Calculated properties

WMnNi2 in I4/mmm by PET-OMat-S (machine-learned potential) → heat of formation 0.0 eV atom⁻¹
Sc$_2$RuAl$_3$ in P6$_3$/mmc, (10$\bar{1}$0) slab, film 9.1 angstroms in thickness by r2SCAN → mean nearest-neighbor separation 2.733 Å, slab thickness d between the centres of the outermost atoms 7.729 Å, shortest interatomic contact 2.575 Å
Cu$_4$Si$_2$Te$_3$Se$_3$ in P1 by OFR2 (remark: doubtful: it includes the strain energy of another functional's geometry) → heat of formation -0.2 eV atom⁻¹
HfNb$_2$Si$_2$ in P4/mbm, (100) slab, film 6.8 angstroms in thickness by r2SCAN+SOC → mean density of states in a window of roughly ±0.2 eV centred on E$_F$ 0.934 states/eV per atom
MgZrIn$_6$ in P4/mmm, Ag-for-Mg substitution (AgMg), 1 of 4 replaced by r2SCAN+D3(BJ)-ATM → mean density of states in a window of roughly ±0.4 eV centred on E$_F$ 0.431 states/eV per atom
α-titanium in P6$_3$/mmc, Ga at a substitutional site (GaTi), x_Ga = 5.56% by LAK → mean density of states in a window of roughly ±0.4 eV centred on E$_F$ 1.050 states/eV per atom
Hf3Mo2Pd in Cmmm, (010) surface, 13.7 Å film by TM → work function 4.6 eV
In$_6$GaPAs$_6$ in R3m, neutral O in an interstitial position (O$_\text{i}$), 42-atom cell, chemical potentials of the pure elements by mBEEF (remark: doubtful: it includes the strain energy of another functional's geometry) → E$_{form}$ -1.0 eV